crystal; system; theory; remark; result
Y,Ce-codoped m-Hf0.5Zr0.5O2 (P21/c), 12.5% Y and 6.25% Ce per cation site, compensating V_O on 3.12% of O sites; no applied stress, one SQS realization with cell contents Hf13Zr13Y4Ce2O62; r2SCAN+rVV10; the monoclinic phase is strongly distorted; "ECN(Y) 6.8; mean bond distance of Y to its bonded neighbours 2.287 Å; ECN(Hf) 6.3; mean bond distance of Hf to its bonded neighbours 2.114 Å; ECN(Zr) 6.5; mean bond distance of Zr to its bonded neighbours 2.138 Å"
oxygen-deficient Y-doped rutile TiO2 (2 Ti-site Y and 1 O vacancy in 24 f.u.); lowest-energy configuration found, zero stress, space group P1; r2SCAN+rVV10; "not checked against measurements; the rutile cell can't hold a distortion that may lower it"; "effective co-ordination number of yttrium 6; max. Y displacement from ideal site 0.15 Å; max. O displacement from ideal site 0.40 Å"
Y-doped, O-deficient tetragonal HfO2 (P42/nmc) with Y on 6.25% of cation sites and compensating vacancies on 1.56% of O sites; ε_xx = ε_yy = +2% referred to the polar phase's (111) plane, this phase's own lowest-energy orientation, one SQS realization, Hf30Y2O63; r2SCAN+rVV10; the tetragonal cell is distorted, and is tetragonal only on average; "ECN(Y) 7.5; mean bond distance of Y to its bonded neighbours 2.324 Å; ECN(Hf) 6.5; mean bond distance of Hf to its bonded neighbours 2.133 Å; ECN(O) 3.4; mean bond distance of O to its bonded neighbours 2.143 Å"
antipolar Pbca-HfO2 with 6.25% of the host cations replaced by yttrium and 6.25% by tantalum; no applied stress, one SQS realization with cell contents Hf28Y2Ta2O64; r2SCAN+rVV10; -; "ECN(Y) 6.8; mean bond distance of Y to its bonded neighbours 2.259 Å; ECN(Hf) 6.8; mean bond distance of Hf to its bonded neighbours 2.134 Å; ECN(Ta) 6.8; mean bond distance of Ta to its bonded neighbours 2.052 Å"
tetragonal P42/nmc ZrO2 with Y and Ta substituting 12.5% and 12.5% of the cations, respectively; no applied stress, one SQS realization with cell contents Zr24Y4Ta4O64; r2SCAN+rVV10; -; "ECN(Y) 7.8; mean bond distance of Y to its bonded neighbours 2.314 Å; ECN(Zr) 6.8; mean bond distance of Zr to its bonded neighbours 2.157 Å; ECN(Ta) 4.8; mean bond distance of Ta to its bonded neighbours 1.948 Å"
Y,Ge-codoped m-Hf0.5Zr0.5O2 (P21/c), 12.5% Y and 6.25% Ge per cation site, compensating V_O on 3.12% of O sites; no applied stress, one SQS realization with cell contents Hf13Zr13Y4Ge2O62; r2SCAN+rVV10; -; "ECN(Y) 6.3; mean bond distance of Y to its bonded neighbours 2.252 Å; ECN(Hf) 6.5; mean bond distance of Hf to its bonded neighbours 2.117 Å; ECN(Zr) 6.6; mean bond distance of Zr to its bonded neighbours 2.140 Å"
polar Pca2₁ phase of Hf0.5Zr0.5O2 with 6.25 cat.% Y and compensating vacancies on 1.56% of O sites; ε_xx = ε_yy = +3% referred to the polar phase's (001) plane, this phase's own lowest-energy orientation, one SQS realization, Hf15Zr15Y2O63; r2SCAN+rVV10; -; "ECN(Y) 6.3; mean bond distance of Y to its bonded neighbours 2.277 Å; ECN(Hf) 6.5; mean bond distance of Hf to its bonded neighbours 2.140 Å; ECN(Zr) 6.3; mean bond distance of Zr to its bonded neighbours 2.148 Å"
polar o-HfO2 co-doped on the cation sublattice with Y (12.5%) and Ta (12.5%); no applied stress, one SQS realization with cell contents Hf24Y4Ta4O64; r2SCAN+rVV10; -; "ECN(Y) 6.7; mean bond distance of Y to its bonded neighbours 2.254 Å; ECN(Hf) 6.7; mean bond distance of Hf to its bonded neighbours 2.133 Å; ECN(Ta) 6.5; mean bond distance of Ta to its bonded neighbours 2.040 Å"
(Y,Ce):HfO2, tetragonal P42/nmc, 12.5% Y plus 6.25% Ce cation-site substitution with compensating vacancies on 3.12% of O sites; no applied stress, one SQS realization with cell contents Hf26Y4Ce2O62; r2SCAN+rVV10; the tetragonal cell is distorted, and is tetragonal only on average; "ECN(Y) 7.3; mean bond distance of Y to its bonded neighbours 2.308 Å; ECN(Hf) 6.6; mean bond distance of Hf to its bonded neighbours 2.135 Å; ECN(Ce) 7.7; mean bond distance of Ce to its bonded neighbours 2.319 Å"
antipolar orthorhombic (Pbca) ZrO2 with Y on 6.25% of the cation sites and Ta on 6.25% of the cation sites; clamped to the polar phase's (001) plane at -2% biaxial strain, in its own lowest orientation, one quasi-random Zr28Y2Ta2O64 cell; r2SCAN+rVV10; -; "ECN(Y) 6.8; mean bond distance of Y to its bonded neighbours 2.267 Å; ECN(Zr) 6.8; mean bond distance of Zr to its bonded neighbours 2.149 Å; ECN(Ta) 6.7; mean bond distance of Ta to its bonded neighbours 2.053 Å"
Y,Gd-codoped m-ZrO2 (P21/c), 6.25% Y and 6.25% Gd per cation site, compensating V_O on 3.12% of O sites; no applied stress, one SQS realization with cell contents Zr28Y2Gd2O62; r2SCAN+rVV10; -; "ECN(Y) 6.7; mean bond distance of Y to its bonded neighbours 2.281 Å; ECN(Zr) 6.5; mean bond distance of Zr to its bonded neighbours 2.136 Å; ECN(Gd) 6.6; mean bond distance of Gd to its bonded neighbours 2.312 Å"
antipolar Pbca-Hf0.5Zr0.5O2 with 18.8% of the host cations replaced by yttrium and 4.69% of the oxygen sites left vacant to compensate; no applied stress, one SQS realization with cell contents Hf13Zr13Y6O61; r2SCAN+rVV10; "the antipolar phase is strongly distorted; a more distorted form of the stress-free antipolar phase is lower"; "ECN(Y) 6.6; mean bond distance of Y to its bonded neighbours 2.290 Å; ECN(Hf) 6.5; mean bond distance of Hf to its bonded neighbours 2.128 Å; ECN(Zr) 6.6; mean bond distance of Zr to its bonded neighbours 2.141 Å"